{"compound": "Hf2Co3Ni4", "space_group": "C2/m, monoclinic", "system": "-0.8% (010) biaxial strain", "method": "r2SCAN", "magnetic moment [μB/atom]": 0.48}
{"compound": "SrCaV2O7", "space_group": "C2, monoclinic", "method": "PBEsol", "directionally averaged hole effective mass (harmonic mean) [m_0]": 3.090, "Voigt–Reuss–Hill shear modulus [GPa]": 26.51, "isotropic Young's modulus in the Voigt–Reuss–Hill (VRH) scheme [GPa]": 70.51, "ν (Hill average)": 0.330, "aggregate compressional wave velocity VP [km/s]": 5.567}
{"compound": "ZnBAsO5", "space_group": "P3121, trigonal", "method": "r2SCAN", "remark": "doubtful", "directionally averaged hole effective mass (harmonic mean) [m_0]": 1.635}
{"compound": "BaPbSe3", "space_group": "I4/mcm, tetragonal", "method": "r2SCAN", "theoretical energy gap [eV]": 0.00}
{"compound": "PdO2F5", "space_group": "P1, triclinic", "system": "uniaxial strain ε = -2.4% along [001]", "method": "LDA", "D(E) averaged from about 0.2 eV below to about 0.2 eV above EF [states/eV per atom]": 0.613}
{"compound": "Co3Ge", "space_group": "P63/mmc, hexagonal", "method": "MS-PBEl", "remark": "doubtful: it includes the strain energy of another functional's geometry", "enthalpy of formation [eV/atom]": -0.09}
{"compound": "BaLaAlS4", "space_group": "P21/m, monoclinic", "method": "vdW-DF-C09", "remark": "doubtful: it includes the strain energy of another functional's geometry", "enthalpy of formation [eV/atom]": -2.09}
{"compound": "Cs2PdO2", "space_group": "Immm, orthorhombic", "method": "r2SCAN", "lowest ω_opt(Γ) (< 0 if imaginary) [cm^-1]": 51.40}
{"compound": "Mg3HgN2O", "space_group": "P4/mmm, tetragonal", "method": "TM", "enthalpy of formation [eV/atom]": -1.01}
{"compound": "CrRh2S4", "space_group": "Fd-3m, cubic", "method": "SCAN+rVV10", "remark": "doubtful: the average over energy may be far from the value at the Fermi level itself, and can even change the other way", "D(E) averaged from about 0.4 eV below to about 0.4 eV above EF [states/eV per atom]": 0.580}
{"compound": "Ta2Fe3Co", "space_group": "R-3m, rhombohedral", "system": "parallel spin configuration", "method": "MVS", "magnetic moment [μB/atom]": 1.39}
{"compound": "Sr3Hg2P4", "space_group": "C2/m, monoclinic", "system": "+1% (010) biaxial strain", "method": "r2SCAN", "largest P–ligand distance in the first coordination shell [angstrom]": 3.198, "strain perpendicular to the (010) plane [%]": -0.597}
{"compound": "Y2Pt10In3Ga", "space_group": "Amm2, orthorhombic", "method": "PBEsol", "D(E) averaged from about 0.4 eV below to about 0.4 eV above EF [states/eV per atom]": 0.291}
{"compound": "Ge5Si10C", "space_group": "P3m1, trigonal", "system": "-1% (0001) biaxial strain", "method": "PBEsol", "D(E) averaged from about 0.4 eV below to about 0.4 eV above EF [states/eV per atom]": 0.090, "E(ε) − E(0) [meV per atom]": 2.738, "mean in-plane stress σ∥ (positive = tensile) [GPa]": -2.154}
{"compound": "Sn5SSe3Te", "space_group": "R3m", "method": "r2SCAN", "mean atomic volume [A^3/atom]": 28.2}
{"compound": "InTlF6", "space_group": "R-3, rhombohedral", "method": "HSE06", "remark": "doubtful: two programs disagree under PBEsol", "directionally averaged hole effective mass (harmonic mean) [m_0]": 1.326}
{"compound": "Ta5Mn4Ni", "space_group": "P4/mmm, tetragonal", "system": "+3% (001) biaxial strain", "method": "MACE-MPA-0 (machine-learned potential)", "E(ε) − E(0) [meV per atom]": 27.96, "mean in-plane stress σ∥ (positive = tensile) [GPa]": 10.06}
{"compound": "RhCo2Fe9", "space_group": "P4/mmm, tetragonal", "method": "PBEsol", "D(E) averaged from about 0.4 eV below to about 0.4 eV above EF [states/eV per atom]": 1.671}
{"compound": "TaWMo2C4", "space_group": "P3m1, trigonal", "system": "+2% (0001) biaxial strain, out-of-plane dimension fixed", "method": "r2SCAN", "mean nearest-neighbor separation [angstrom]": 2.225, "shortest C–neighbor distance in the first coordination shell [angstrom]": 2.205, "largest C–ligand distance in the first coordination shell [angstrom]": 2.295}
{"compound": "LiNbCoAl", "space_group": "F-43m", "system": "-0.8% uniaxial strain along [110]", "method": "HSE06", "theoretical energy gap [eV]": 0.96}
{"compound": "C6H11NSe5", "space_group": "P1, triclinic", "system": "at p = 8 GPa", "method": "r²SCAN+D3(BJ)", "mean atomic volume [A^3/atom]": 9.8}
{"compound": "WV2CN2", "space_group": "I4/mmm, tetragonal", "method": "rev-vdW-DF2", "D(E) averaged from about 0.4 eV below to about 0.4 eV above EF [states/eV per atom]": 0.798}
{"compound": "MgPtNiIn", "space_group": "F-43m, cubic", "method": "PBEsol", "bulk modulus [GPa]": 144}
{"compound": "Ge2SeTe", "space_group": "P4/mmm, tetragonal", "method": "PBEsol", "enthalpy of formation [eV/atom]": -0.13}